According to r2SCAN meta-GGA, Tl2PdF4 [P4/mmm] has an average volume per atom of 20.6 Å³/atom.
At the r2SCAN+rVV10 level, a (111)-oriented NiIn2 surface [Fm-3m] (no spin) shows a work function of 4.29 eV.
At the r2SCAN meta-GGA level, CuNbF6 [R-3] shows an average volume per atom of 13.7 Å³/atom.
According to r2SCAN meta-GGA, La3PbB [Pm-3m] has a theoretical energy band gap of 0.00 eV.
According to VASP (r2SCAN), Be-doped InP (2×10¹³ cm⁻³) under +0.315% strain (remark: the next with an even envelope) has a splitting ΔE to the next level of 14.3 meV.
According to Quantum ESPRESSO (PBE, charged gate), CN|Ge1Si1Ge2Si1|CN at −3% strain with 8.3×10¹² electrons per cm² has a ΔE_g (Stark) of -49 meV, an applied gate bias of -2.80 V and a capacitance-equivalent thickness (CET) of 1.81 nm.
According to DD-r2SCANH, ScSiS3 [R-3] has a DD-r2SCANH minimum direct gap minus fundamental gap of 0.09 eV.
According to r2SCAN meta-GGA, ThNi2Ge2 [I4/mmm] has an average volume per atom of 16.8 Å³/atom.
According to GGA-PBE, LaIr2Ga2 [P4/nmm] has a D_calc of 11.40 g/cm^3, a formation energy with respect to competing phases of -35 meV per atom, an E_coh of 5.55 eV/atom and a D(E_F) of 0.44 per eV per atom.
At the RPBE level, the (111) surface of SmIr2B2 [Fddd] shows a RPBE adsorption energy of CH3 of 0.26 eV, an E_ads(C) from RPBE of 2.32 eV and a relative adsorption energy E_ad(C) − E_ad(CH3) at the RPBE level of 2.06 eV.
According to r2SCAN meta-GGA, YbAuZn [Pnma] has a D_calc of 11.85 g/cm^3, a formation energy with respect to competing phases of -36 meV per atom, an E_coh of 3.03 eV/atom and a D(E_F) of 0.77 per eV per atom.
At the VASP (PBEsol, Makov-Payne) level, F on a threefold site next to Ge and La in ZrO2 at a relative chemical potential Δμ(O) of −3.7 eV (remark: Fermi level 2 eV below the conduction edge) shows a defect formation energy of 1.94 eV.